First-principles data

[ωB97M-V//ωB97X-D3(BJ)] gas-phase dissociative ionization ScCl3(py) + e⁻ → [ScCl2(py)]⁺ + Cl + 2 e⁻, py: pyridine (remark: not checked against measurements): 0 K thermochemical threshold energy = 11.01 eV
[r²SCAN with semicore states] a-Ga-Zn-O (cation ratio Ga:Zn = 2:1), O atom (bonded to 2 Ga and 1 Zn at 1.81 to 1.97 Å), quenched, defect-free, sample ID 5 (remark: such values missed their lab check; a learned potential made the glass): ¹⁷O quadrupole coupling constant (C_Q) = 5.47 MHz
[r²SCAN] Si solute at a Σ27 [1-10](115) symmetric tilt GB in FCC Cu, one solute per 1.00 nm² of boundary area (remark: only its sign was checked against measurements): Rice-Wang change in cleavage work per impurity atom (negative when embrittling), impurity left in place on cleavage = -0.11 eV, change in work of separation per unit area (solute left in its as-cleaved position) = -0.02 J/m²
[r²SCAN+rVV10] a free-standing (111) film of 5 cation layers cut from polar orthorhombic (Pca21) HfO2, polar axis c, with 1 × (3 O replaced by 2 N) on each face per 45 Å² cell (remark: not checked against measurements): vacuum level offset ΔE_vac (positive polar face minus negative polar face) = -1.49 eV, ionization potential change ΔI compared with the bare slab (bulk valence band top to vacuum level, both faces averaged) = -0.79 eV
[HISS] diamond-cubic Ge, bismuth–oxygen complex (Bi_Ge–O_i), M_tot = 1 μ_B at q = 0, M_tot = 0 μ_B at q = -1 (remark: one charge is never the lowest (negative U); the pair isn't bound at some charges): configuration-coordinate difference ΔQ between the q = 0 and q = -1 equilibrium geometries = 4.87 amu^½ Å, max. atomic displacement, 0/-1 = 0.46 Å
[PBEsol] Mo substituting for W at the coincidence interface of tetragonal WSi2(110) with Ti-terminated TiN(111), one solute atom per 0.71 nm², matched at 4:9 surface cells, rotated by 0.2°, TiN strained by 1.2% and 0.4% (remark: the same calculation in r2SCAN missed its lab check; an idealized interface, with no sites tried inside the TiN; the conductor would break within itself first): Rice-Wang change in work of separation per solute atom, solute on the WSi2 fracture surface (negative if embrittling) = -0.10 eV
[r²SCAN on r²SCAN+rVV10 geometries] β-Si3N4(0001) (6.0 NH2/nm², 6.0 NH/nm²), Ni atom (in C5H5Ni; bonded to 2 C, and to 3 N of the surface) of the adsorbed product of the step N-H* + NiCp2 → N-Ni(C5H5)* + CpH, coverage 0.67 × 10¹⁴ cm⁻² (remark: the product may have lower forms): Bader charge on Ni in the ground state = 0.77 e
[r²SCAN with half a core hole] amorphous InGaZnO4 quenched at 3 K/ps, O atom (of a hydroxyl; neighbours Zn at 2.10 Å (which has 4 O), In at 2.17 Å (5 O), In at 2.65 Å (6 O); H at 0.974 Å; 0.97 Å from the defect) at interstitial H (charge +1; as a hydroxyl; nearest metals Ga at 2.4 Å, Zn at 2.5 Å, In at 2.6 Å, In at 3.1 Å and Zn at 3.1 Å), broadened by 1 eV, energy scale aligned to the experimental peak of ZnO (remark: such values missed their lab check; a learned potential made the glass): oxygen K-edge photoabsorption onset (defined by σ reaching 0.25 Mb) = 533.78 eV, spectral centroid Ec of the oxygen K-edge absorption in the range 528 to 548 eV = 539.92 eV, 1st peak energy in O K-XANES (of 3 peaks) = 536.1 eV, O K-edge XAS peak position (peak 2 of 3) = 539.5 eV, oxygen K-edge NEXAFS peak position (3rd peak out of 3) = 546.6 eV
[DD-PBE0 on HSE06 geometries] 4H-SiC [P63mc], O on C's site next to Ti on Si's site, 4H polytype, charge +1, spin 1/2, on the hexagonal site of C and the quasi-cubic site of Si, about Cs symmetry, nucleus: Ti with 3 C at 2.00 to 2.14 Å and 1 O at 2.13 Å, part of the defect and with the most spin (remark: transition-metal guests' couplings missed their lab check; much of the isotropic part may be the PAW potential's error; the orbital term is left out, and may be large): isotropic part of the ⁴⁷Ti hyperfine tensor = 31.9 MHz
[rev-vdW-DF2] a 4-atom Cu cluster on bare GaAs(110), lowest form found, unreacted with the surface (remark: the same calculation in r2SCAN+rVV10 missed its lab check; an atom lies within the surface; the intact adatom is only metastable; rests on an intact structure that is metastable against reacting with the surface): average adatom–adatom binding energy per atom of the cluster, isolated-adatom reference (positive = attractive) = 0.68 eV
[r²SCAN] a-Ga-Zn-O (cation ratio Ga:Zn = 5:1), Ga atom (neighbours O at 1.79, 1.87 and 1.94 Å; nearest metal Ga at 3.01 Å; 1.7 Å from the defect) at an O vacancy (charge +1; the missing O was bonded to 3 Ga; nearest metals Ga at 1.5 Å, Ga at 1.7 Å, Ga at 3.0 Å, Ga at 3.2 Å and Ga at 3.6 Å) (remark: not checked against measurements; a learned potential made the glass; this method's Ga and In couplings were 30 to 70% too small in two measured radicals; the isotropic part lacks core polarization; this form is never the stable one in HSE06): a_iso for ⁶⁹Ga = 771 MHz, gallium-69 principal hyperfine value of least magnitude = 721 MHz, ⁶⁹Ga hyperfine tensor eigenvalue of second-largest magnitude = 727 MHz, ⁶⁹Ga hyperfine tensor eigenvalue of greatest magnitude = 864 MHz
[r²SCAN on r²SCAN+rVV10 geometries] amorphous Si2N2O with 1.7 NH2, 3.4 OH and 3.4 NH per nm², surface Si atom (bonded to O and 2 N, and to C of the adsorbate; 2.0 Å below the adsorbate-free surface's top heavy atom) beside reacted CF2 (inserted into a surface Si-N bond), coverage 0.85 per nm² (remark: one small patch, and a learned potential made the glass; the surface is metastable, as it has a lower form; other products may be lower): Bader charge on Si in the ground state = 3.05 e, net Bader charge of the core-ionized silicon atom, core-hole charge included = 2.90 e